First-principles data

r²SCAN gives hexagonal Hf5BSb3 (10-10) (P6_3/mcm) a surface formation energy of 1.14 J/m^2.
r²SCAN gives the (011) surface of Gd11Al20SbO48 (F222) a surface formation energy of 1.52 J/m^2.
r²SCAN predicts that hexagonal TlPt (10-10) (P6_3/mmc) has a surface formation energy of 0.73 J/m^2.
r²SCAN gives orthorhombic Co5Fe2Ge (201) (Pbam) a surface formation energy of 2.15 J/m^2.
r²SCAN predicts that ThCr2Si2-type Rh2SrAs2 (103) has a surface formation energy of 0.69 J/m^2.
r²SCAN gives the (101) surface of Sr2Si5N8 (Pmn21) (remark: may be polar) a surface formation energy of 2.00 J/m^2.
r2SCAN+rVV10 predicts that the (10-17) surface of Ge5TeSe4 (R3m) has a surface formation energy of 0.42 J/m^2.
r2SCAN+rVV10 gives the (10-14) surface of Mg2RhCu3 (R-3m) a surface formation energy of 1.69 J/m^2.
r²SCAN predicts that the (001) surface of LiZn2GaS4 (I-42m) has a surface formation energy of 0.74 J/m^2.
r²SCAN gives the (011) surface of Mn3FeGe2 (Ibam) a surface formation energy of 1.21 J/m^2.
r²SCAN predicts that the (001) surface of BaIrIn2 (Cmcm) has a surface formation energy of 0.81 J/m^2.
r2SCAN+rVV10 predicts that a (10-10)-oriented surface of hexagonal Rb3As (rubidium arsenide) (P6_3/mmc) has a surface formation energy of 0.24 J/m^2.
r²SCAN gives monoclinic ordered Ba0.75Sr0.25Ag (201) (Pm) a surface formation energy of 0.45 J/m^2.
r²SCAN predicts that monoclinic Ir8Fe3 (001) (C2/m) has a surface formation energy of 2.60 J/m^2.
r2SCAN+rVV10 predicts that Cu3Au-type Pt3Sc (111) has a surface formation energy of 2.33 J/m^2.
r2SCAN+rVV10 predicts that kesterite SnZnCuAgS4 (213) (remark: may be polar) has a surface formation energy of 0.68 J/m^2.
r2SCAN+rVV10 predicts that cubic Bi5Se8 (111) (F-43m) has a surface formation energy of 0.30 J/m^2.
r²SCAN gives triclinic Ti3Sc4O12 (10-4) (P-1) a surface formation energy of 0.90 J/m^2.
r²SCAN predicts that the (103) surface of Cr2MnFeAl2 (P4mm) has a surface formation energy of 1.70 J/m^2.
r2SCAN+rVV10 gives cubic Al2Mo3C (111) (P4_132) a surface formation energy of 2.60 J/m^2.
r2SCAN+rVV10 gives tetragonal TaZr5Si4 (121) (P4/m) a surface formation energy of 2.30 J/m^2.
r²SCAN predicts that the (11-20) surface of Zr7Pd3 (P63mc) has a surface formation energy of 1.64 J/m^2.
GGA-PBEsol gives the (170) surface of CaCuIn2 (Cmcm) a surface formation energy of 0.83 J/m^2.
r²SCAN gives monoclinic Bi3Ta12O36As (110) (Cm) a surface formation energy of 1.00 J/m^2.
r2SCAN+rVV10 predicts that the (100) surface of Ruddlesden-Popper Sr2ZrO4 (I4/mmm) has a surface formation energy of 1.13 J/m^2.
r²SCAN predicts that orthorhombic Mo3Ti3B4 (120) (Amm2) has a surface formation energy of 3.27 J/m^2.
r²SCAN predicts that the (100) surface of YMoN3 (Pna21) has a surface formation energy of 1.37 J/m^2.
r²SCAN predicts that trigonal Zr6N (01-11) (P-3m1) has a surface formation energy of 1.79 J/m^2.
r²SCAN predicts that tetragonal GaPdZr4 (110) (P4/mcc) has a surface formation energy of 1.92 J/m^2.
r²SCAN gives orthorhombic RhDySb (210) (Pnma) a surface formation energy of 1.21 J/m^2.
r²SCAN gives orthorhombic PdCaBa4Si8B4O28 (001) (Fmm2) (remark: may be polar) a surface formation energy of 1.24 J/m^2.
r²SCAN gives tetragonal ZnBeSi2As4 (100) (I-4) a surface formation energy of 0.90 J/m^2.